| Formula | Case | Functional | Remark | Transition-state energy referenced to the vapour-phase reactant [eV] |
|---|---|---|---|---|
| the reaction Ru(Me-amd)2(CO)2* → Ru(Me-amd)2(CO)* + CO* on Ru(0001) precovered with 5.0 CH3 per nm² | 1.59 nm² cell, Me-amd: N,N'-dimethylacetamidinate | RPBE//rev-vdW-DF2 | any barrier to entering the layer is left out | 2.21 |
| SiH₄(ads) → SiH₃(ads) + H(ads) on Me-amd-precovered (2.5 nm⁻²) Rh(111) | 1.57 nm² cell, Me-amd: N,N'-dimethylacetamidinate | r²SCAN+rVV10//rev-vdW-DF2 | the same calculation in rev-vdW-DF2 missed its lab check on clean surfaces' barriers; the path may rise further; only an estimate, as no saddle converged; the slab's lower magnetic state isn't used | -0.11 |
| reaction Ir(MeCp)(cod)* → Ir(cyclo[CCH2CH2CHCHCH2CH2CH])(MeCp)* + H* on Ir(211) precovered with 5.5 H per nm² | 1.82 nm² cell, cod: 1,5-cyclooctadiene | r²SCAN+rVV10//rev-vdW-DF2 | the same calculation in rev-vdW-DF2 missed its lab check on clean surfaces' barriers; the barrier may be far too high, as the path may not begin at the reactant's lowest pose; any barrier to entering the layer is left out | -3.20 |
| (CH₃)₂NNH₂* dissociating to N(CH₃)₂* + NH₂* on Mo(110) carrying 1.7 preadsorbed ethylbenzene per square nanometre | 1.75 nm² cell, PhEt: ethylbenzene | RPBE//rev-vdW-DF2 | the search may have missed a lower arrangement of the layer; any barrier to entering the layer is left out | 0.60 |